Computed values

According to DFT-LDA, Al2B4AsP3Sb2 [Cm] (remark: doubtful: it includes the strain energy of another functional's geometry) has an alloy formation enthalpy from the P3m1 parent compounds AlB2P2Sb and AlB2As2Sb of -22.95 meV atom⁻¹.
According to revTPSS, AlB2AsPSb [Cm] (remark: doubtful: it includes the strain energy of another functional's geometry) has an alloy formation enthalpy from the P3m1 parent compounds AlB2P2Sb and AlB2As2Sb of 0.545 meV atom⁻¹.